With DFT (PBEsol), we obtain for the (10-10) surface of UPdSn (space group P63/mmc) (12.8 Å film) a mean distance to the nearest neighbour of 2.795 Å, a distance between the film's outermost nuclei of 11.44 Å and a shortest distance between two atoms of 2.679 Å.
Calculations on Ca_Sn in intermetallic Cu3Sn (space group P63/mmc, hexagonal) (1 in 6) with HSE12s yield a density of states within about 0.4 eV of the Fermi level of 0.233 states/eV per atom.
With MS-PBEl, we obtain for a (0 0 1)-oriented surface of intermetallic AgAl (space group Fd-3m, cubic) (4.0 Å film) (remark: doubtful: the k-mesh, or the interpolation on it, may be too coarse) a work function of 4.06 eV.
With PET-OMat-S (machine-learned potential), we obtain for a (0 1 0)-oriented surface of Ca5S4Se (space group C2/m, monoclinic) (8.0 Å film) a surface energy of 0.84 J/m2.
With HSE12, we obtain for a sheet of Zr2Sn2S7Se (space group Pm) (1 layer) an ionization energy of 7.36 eV.
With DFT (r2SCAN), we obtain for the (11-20) surface of Y2SSeH2 (space group P-3m1) (5.6 Å film) an ionization energy of 5.04 eV.
With DFT (r2SCAN), we obtain for C_N (site 3 of 3) in hafnium niobium nitride Hf5NbN6 (space group P-6m2, hexagonal) (1 in 24) a lattice constant a of 3.118 Å, a lattice constant c of 16.35 Å, a mean distance from the doped site to its 6 nearest neighbours of 2.252 Å and a change in volume per atom of 0.230 %.
Calculations on a (1 0 0)-oriented surface of calcium manganese nickel phosphide CaMnNiP2 (space group I-4m2, tetragonal) (3.8 Å film) with DFT (PBEsol) yield a mean distance to the nearest neighbour of 2.332 Å, a distance between the film's outermost nuclei of 2.541 Å and a shortest distance between two atoms of 2.160 Å.
Calculations on neutral V_Mg (5-fold site) in magnesium manganese nitride Mg3MnN3 (space group Cmcm, orthorhombic) (28-atom cell) with DFT (PBEsol) yield a theoretical gap between filled and empty levels of 0.000 eV.
With hybrid DFT (HSE06), we obtain for neutral Sr_In (next to 11 In and 1 Sr) in intermetallic SrIn8 (space group I4/mmm, tetragonal) (27-atom cell) a density of states within about 0.4 eV of the Fermi level of 0.379 states/eV per atom.
Calculations on Br substituting for Cl (site 2 of 3) in AgCl (space group R3m) (1 in 12) with hybrid DFT (HSE06) yield a theoretical widest gap near the Fermi level of 2.734 eV and a theoretical gap between filled and empty levels of 2.734 eV. When undoped AgCl (Fm-3m) is measured, the band gap is 3.27 eV (indirect).
Calculations on Ag_Zn in zinc tungsten oxide (space group P2/c, monoclinic) (1 in 4) with DFT (r2SCAN) yield a theoretical widest gap near the Fermi level of 1.855 eV and a theoretical gap between filled and empty levels of 0.134 eV.